Simulation summary

ZrCu6Si2 (P4/mmm) was studied in DFT-r2SCAN, where its Zr 4d contribution to N(EF) in states per eV per Zr atom equals 0.76, its Cu 3d contribution to N(EF) in states per eV per Cu atom equals 0.12 and its Si 3p contribution to N(EF) in states per eV per Si atom equals 0.31.
Within DFT-r2SCAN, orthorhombic La2IrPtIn4 (Amm2) is found to have a La 5d contribution to N(EF) in states per eV per La atom of 0.88, a La 4f contribution to N(EF) in states per eV per La atom of 0.080, an Ir 5d contribution to N(EF) in states per eV per Ir atom of 0.35, a Pt 5d contribution to N(EF) in states per eV per Pt atom of 0.15, an In 5s contribution to N(EF) in states per eV per In atom of 0.065 and an In 5p contribution to N(EF) in states per eV per In atom of 0.43.
Within DFT-r2SCAN, tetragonal Nb2CuSn (P4/mmm) is found to have a Nb 4d contribution to N(EF) in states per eV per Nb atom of 0.60, a Cu 3d contribution to N(EF) in states per eV per Cu atom of 0.13, a Sn 5s contribution to N(EF) in states per eV per Sn atom of 0.038 and a Sn 5p contribution to N(EF) in states per eV per Sn atom of 0.16.
monoclinic WNi4Pt3 (C2/m) was studied in DFT-r2SCAN, where its W 5d contribution to N(EF) in states per eV per W atom equals 0.75, its Ni 3d contribution to N(EF) in states per eV per Ni atom equals 0.75 and its Pt 5d contribution to N(EF) in states per eV per Pt atom equals 0.51.
YNiAl2 (Cmcm) was studied in DFT-r2SCAN, where its Y 4d contribution to N(EF) in states per eV per Y atom equals 0.60, its Ni 3d contribution to N(EF) in states per eV per Ni atom equals 0.25 and its Al 3p contribution to N(EF) in states per eV per Al atom equals 0.26.
orthorhombic Ti3NbRu4 (Pmmm) was studied in DFT-r2SCAN, where its Ti 3d contribution to N(EF) in states per eV per Ti atom equals 0.37, its Nb 4d contribution to N(EF) in states per eV per Nb atom equals 0.52 and its Ru 4d contribution to N(EF) in states per eV per Ru atom equals 0.18.
rhombohedral Sn2BiAs (R-3m) was studied in r²SCAN+rVV10, where its Sn 5s contribution to N(EF) in states per eV per Sn atom equals 0.11, its Sn 5p contribution to N(EF) in states per eV per Sn atom equals 0.29, its Bi 6s contribution to N(EF) in states per eV per Bi atom equals 0.019, its Bi 6p contribution to N(EF) in states per eV per Bi atom equals 0.59, its As 4s contribution to N(EF) in states per eV per As atom equals 0.046 and its As 4p contribution to N(EF) in states per eV per As atom equals 0.27.
rhombohedral Tl4Ce3InSe8 (R-3m) was studied in r²SCAN+rVV10, where its Se 4p contribution to N(EF) in states per eV per Se atom equals 0.007.
Within DFT-r2SCAN, hexagonal La3IrSn3Ge2 (P-62m) is found to have a Ge 4p contribution to N(EF) in states per eV per Ge atom of 0.37.
Nb3Mn7FeIn (P3m1) was studied in DFT-r2SCAN, where its Nb 4d contribution to N(EF) in states per eV per Nb atom equals 0.96, its Mn 3d contribution to N(EF) in states per eV per Mn atom equals 0.67, its Fe 3d contribution to N(EF) in states per eV per Fe atom equals 0.70, its In 5s contribution to N(EF) in states per eV per In atom equals 0.028 and its In 5p contribution to N(EF) in states per eV per In atom equals 0.25.
orthorhombic Sc3Pd4Al4 (Immm) was studied in DFT-r2SCAN, where its Sc 3d contribution to N(EF) in states per eV per Sc atom equals 1.30, its Pd 4d contribution to N(EF) in states per eV per Pd atom equals 0.17 and its Al 3p contribution to N(EF) in states per eV per Al atom equals 0.44.
Within r²SCAN+rVV10, orthorhombic CuInZrTe2Se (Cmcm) is found to have a Cu 3d contribution to N(EF) in states per eV per Cu atom of 0.003, an In 5s contribution to N(EF) in states per eV per In atom of 0.005, an In 5p contribution to N(EF) in states per eV per In atom of 0.001, a Zr 4d contribution to N(EF) in states per eV per Zr atom of 0.028, a Te 5s contribution to N(EF) in states per eV per Te atom of 0.00 and a Te 5p contribution to N(EF) in states per eV per Te atom of 0.005.